Task: estimate the RPBE ΔSCF on r²SCAN+rVV10 geometries result for a C atom (bonded to 2 C and S, and to W of the surface) of intact adsorbed PhSH on clean (110) surface of tungsten (coverage 0.88 per nm²) (remark: its lab check passed, but had no case like this; at best metastable, as a reacted form is lower).
Answer: C 1s core-level binding energy (CLBE, Fermi-level reference, aligned to one measured peak) 284.70 eV

Task: estimate the PBEsol ΔSCF on r²SCAN+rVV10 geometries result for a C atom (bonded to 3 H and Si; C-Si 1.86 Å; one of 2 alike) of intact adsorbed SiMe3(NMe2) on surface of dried amorphous SiO₂, with exposed Si atoms under strain and 1.4 free OH per square nanometre (coverage 0.69 per nm²) (remark: its lab check passed, but had no case like this; one small patch, and a learned potential made the glass; the surface is metastable, as it has a lower form).
Answer: C 1s BE (vs. E_vac of the adsorbate-free surface, one-point calibration to experiment) 290.45 eV

Q: What does r²SCAN ΔSCF on r²SCAN+rVV10 geometries give for a C atom (in C5H13O2Si; bonded to 3 H and C) of reacted Si(nPr)(OMe)3 (split into C5H13O2Si (on Mo) and CH3O (on Mo)) on clean (110) surface of molybdenum (coverage 0.65 per nm²) (remark: its lab check passed, but had no case like this; other products may be lower)?
A: The C 1s core-level binding energy (CLBE, Fermi-level reference, aligned to one measured peak) is 284.89 eV.

Q: What does r²SCAN ΔSCF on r²SCAN+rVV10 geometries give for a C atom (bonded to O and 2 C; one of 6 alike) of gaseous tris(acetylacetonato)rhodium (Rh(acac)3) (isolated molecule) (remark: its lab check passed, but lacked some of these elements)?
A: The EB(C 1s) (E_vac = 0, calibrated to one experimental line) is 291.69 eV, the C 1s chemical shift referenced to the carbon atom bonded to 4 H in the free CH₄ molecule is 0.85 eV, the initial-state part of BE(C 1s) − BE(1s of C bonded to 4 H in CH₄ gas) is 2.68 eV and the core-hole screening part of the C 1s CLS relative to C coordinated to 4 H in an isolated CH₄ molecule is -1.83 eV.

Q: What does RPBE ΔSCF on r²SCAN+rVV10 geometries give for a C atom (in C8H10ORu; bonded to H, 2 C and Ru; one of 5 alike) of reacted RuCpEt(CO)2 (split into C8H10ORu (on Ru) and CO (on Ru)) on clean (0001) surface of ruthenium (coverage 0.99 per nm²) (remark: its lab check passed, but had no case like this; other products may be lower; a charge-transfer final state, so the main line may lie higher)?
A: The C 1s core-level binding energy (CLBE, Fermi-level reference, aligned to one measured peak) is 284.74 eV.

Q: What does PBEsol ΔSCF on r²SCAN+rVV10 geometries give for a C atom (in C10H24MoN3; bonded to 3 H and C; one of 6 alike) of the adsorbed product of the step O-H* + Mo(NtBu)2(NMe2)2 → O-Mo(NtBu)2(NMe2)* + HNMe2 on surface-hydroxylated (0001) α-Al₂O₃ (areal density of bridging OH = 15.3 nm⁻²) (coverage 0.73 per nm²) (remark: its lab check passed, but had no case like this; the product may have lower forms)?
A: The C 1s BE (vs. E_vac of the adsorbate-free surface, one-point calibration to experiment) is 289.30 eV.

Task: estimate the r²SCAN ΔSCF on r²SCAN+rVV10 geometries result for a C atom (bonded to 3 H and C; one of 3 alike) of intact adsorbed AlEt3 on (2×1)-reconstructed Si(100) surface with one Si–OH and one Si–H per dimer, all Si–OH on the same side of the row (coverage 0.85 per nm²) (remark: its lab check passed, but had no case like this).
Answer: C 1s BE (vs. E_vac of the adsorbate-free surface, one-point calibration to experiment) 288.58 eV

Q: What does HSE06 ΔSCF on r²SCAN+rVV10 geometries give for a C atom (bonded to 3 H and C; C-C 1.52 Å; one of 2 alike) of gaseous (di-sec-butylamino)silane (SiH3(NsBu2)) (isolated molecule)?
A: The EB(C 1s) (E_vac = 0, calibrated to one experimental line) is 290.30 eV and the C 1s chemical shift referenced to the carbon atom bonded to 4 H in the free CH₄ molecule is -0.54 eV.